Calculated properties

At the r²SCAN ΔSCF level, an O atom (of a hydroxyl; neighbours In at 2.16 Å (which has 6 O), In at 2.19 Å (5 O), In at 2.63 Å (6 O); H at 0.978 Å; 0.98 Å from the defect) at two interstitial H from a split H2 (charge 0; as one H on metal and a hydroxyl; the metals nearest to either H are In at 1.9 Å, In at 2.1 Å, In at 2.6 Å, In at 2.6 Å and In at 3.1 Å) in amorphous form of In₂O₃ (remark: a learned potential made the glass; includes a lasting rearrangement of the glass) shows a XPS chemical shift ΔEb of the O 1s level relative to its mean in the defect-free film of 1.35 eV.
At the r²SCAN ΔSCF on HSE06 geometries level, an O atom (bonded to 3 Zr at 2.06 to 2.16 Å; 2.2 Å from the defect's centre; 5.6 Å into the amorphous Hf0.5Zr0.5O2 from the interface) at interstitial H (charge +1; 4.6 Å into the amorphous Hf0.5Zr0.5O2 from the interface) in a stack of a-Hf₀.₅Zr₀.₅O₂/a-SiO₂ stack (remark: atoms' shifts narrowly missed their lab check; one small model of the interface) shows an O 1s BE shift (reference: mean peak position inside the amorphous Hf₀.₅Zr₀.₅O₂, defect absent) of -0.18 eV.
According to HSE06 ΔSCF on r²SCAN geometries, an O atom (neighbours Ga at 1.78 Å (which has 4 O), In at 2.04 Å (5 O), In at 2.13 Å (5 O)) in amorphous oxide with a metal composition of In:Ga:Zn = 1:3:2 (pristine, quenched model 8) (remark: not checked against measurements; a learned potential made the glass) has a XPS chemical shift ΔEb of the O 1s level relative to its mean in the defect-free film of -0.44 eV.
According to r²SCAN ΔSCF on HSE06 geometries, an O atom (bonded to 3 Al at 1.81 to 1.97 Å; 1.6 Å from the defect's centre; 3.4 Å into the amorphous Al2O3 from the interface at the N face (000-1) of GaN) at interstitial H (charge +1; 2.1 Å into the amorphous Al2O3 from the interface at the N face (000-1) of GaN) in a stack of Al₂O₃ on (0001)-oriented GaN (remark: atoms' shifts narrowly missed their lab check; one small model of the interface; the glass has partly ordered; includes a wider rearrangement of the stack) has an O 1s CLS vs. the same atom with the defect absent of 1.10 eV.
At the LAK ΔSCF on r²SCAN geometries level, an O atom (of a hydroxyl; neighbours Zn at 1.94 Å (which has 4 O), Zn at 2.14 Å (5 O), In at 2.45 Å (4 O); H at 0.977 Å; 0.98 Å from the defect) at interstitial H (charge -1; as a hydroxyl; nearest metals Zn at 2.4 Å, Zn at 2.9 Å, In at 2.9 Å, Zn at 2.9 Å and In at 3.0 Å) in In-Zn-O in the amorphous phase (In:Zn at. ratio 1:3) (remark: a learned potential made the glass; it may ionize in a larger cell; metals trap two of the electrons, and in HSE06 such forms are almost never as stable as charge +1; includes a lasting rearrangement of the glass; without the cell's charged background, about 0.2 eV higher per unit of positive charge) shows a XPS chemical shift ΔEb of the O 1s level relative to its mean in the defect-free film of 1.34 eV.
According to r²SCAN ΔSCF on HSE06 geometries, an O atom (bonded to 3 Hf at 2.05 to 2.14 Å; 0.4 Å from the defect's centre; 3.2 Å into the monoclinic HfO2 from the interface) at an O vacancy (charge +2; 3.5 Å into the monoclinic HfO2 from the interface) in a stack of monoclinic HfO2(001) on amorphous SiO2 (remark: atoms' shifts narrowly missed their lab check; one small model of the interface; atoms move off their sites; the defect has rebonded away from its first site) has an O 1s CLS vs. the same atom with the defect absent of 1.13 eV.
According to PBEsol ΔSCF on r²SCAN+rVV10 geometries, an O atom (bonded to C; O-C 1.14 Å; one of 2 alike) of intact adsorbed Cr(CO)6 on hydroxylated monoclinic HfO₂(1̄11) surface (2.3 terminal OH/nm², 2.3 bridging OH/nm²) (adsorption density 0.76 nm⁻²) (remark: not checked against measurements; a bond of the surface opens; less sure, as electrons probably drifted into a level that the hole pulls down) has an O 1s BE shift (reference: O attached to C in Cr(CO)₆ vapor) of -1.50 eV.
According to HSE06 ΔSCF, an O atom (bonded to 1 H at 0.98 Å and 2 Al at 1.84 to 1.90 Å; bonded to the added H; 1.7 Å into the amorphous Al2O3 from the interface) at W on In's site with added H (charge +3; spin moment 1 μB; at the interface) in a stack of amorphous-Al₂O₃/bixbyite-In₂O₃(001) stack (remark: atoms' shifts narrowly missed their lab check; one small model of the interface; the mean of any spin-split line; includes a wider rearrangement of the stack) has an O 1s CLS vs. the same atom with the defect absent of 3.01 eV.
According to r²SCAN ΔSCF, an O atom (neighbours Zn at 1.97 Å (which has 4 O), Zn at 1.97 Å (5 O), In at 2.16 Å (5 O), In at 2.21 Å (5 O); 3.61 Å from the defect) at an O vacancy (charge +2; the missing O was bonded to 2 In and 2 Zn; nearest metals Zn at 2.1 Å, Zn at 2.3 Å, In at 2.4 Å, In at 2.4 Å and Zn at 2.8 Å) in In-Zn-O in the amorphous phase (In:Zn at. ratio 1:2) (remark: not checked against measurements; a learned potential made the glass; includes a lasting rearrangement of the glass; without the cell's charged background, about 0.2 eV higher per unit of positive charge) has a XPS chemical shift ΔEb of the O 1s level relative to its mean in the defect-free film of -0.10 eV.
According to HSE06 ΔSCF on r²SCAN geometries, an O atom (neighbours Ga at 1.89 Å (which has 4 O), Ga at 1.93 Å (4 O), Zn at 2.04 Å (4 O), Zn at 2.12 Å (4 O); 2.56 Å from the defect) at an O vacancy holding one H (charge +1; as H on metal; the missing O was bonded to 2 Ga and 1 Zn; nearest metals Ga at 1.7 Å, Zn at 2.2 Å, Ga at 2.9 Å, Ga at 3.0 Å and Zn at 3.3 Å) in amorphous In-Ga-Zn oxide (In:Ga:Zn = 1:2:1) (remark: not checked against measurements; a learned potential made the glass; includes a lasting rearrangement of the glass; without the cell's charged background, about 0.2 eV higher per unit of positive charge) has a XPS chemical shift ΔEb of the O 1s level relative to its mean in the defect-free film of 1.16 eV.
According to PBEsol ΔSCF on HSE06 geometries, an O atom (bonded to 2 Si at 1.62 Å with an angle of 142°; 4.8 Å from the defect's centre; 4.1 Å into the amorphous SiO2 from the interface) at an O vacancy (charge 0; 5.5 Å into the amorphous SiO2 from the interface) in a stack of SiO2 on GaN(1-100) (remark: atoms' shifts narrowly missed their lab check; one small model of the interface) has an O 1s BE shift (reference: mean peak position inside the amorphous SiO₂, defect absent) of -0.04 eV, an O 1s ΔBE (initial-state part, ref. mean BE inside a-SiO₂ without the defect) of 0.18 eV and an O 1s binding energy shift arising from final-state effects, relative to the average line inside the amorphous SiO₂ in the absence of the defect of -0.22 eV.
According to r²SCAN ΔSCF on HSE06 geometries, an O atom (bonded to 1 H at 1.00 Å, 1 Zn at 2.00 Å and 2 In at 2.12 to 2.49 Å; bonded to the added H; 6.6 Å into the amorphous In3GaZn2O8 from the other interface) at W on In's site with added H (charge +3; spin moment 1 μB; 7.0 Å into the amorphous In3GaZn2O8 from the interface) in a stack of amorphous Al2O3 on amorphous In3GaZn2O8 (remark: atoms' shifts narrowly missed their lab check; one small model of the interface; the mean of any spin-split line; includes a wider rearrangement of the stack) has an O 1s BE shift (reference: mean peak position inside the amorphous In₃GaZn₂O₈, defect absent) of 2.20 eV.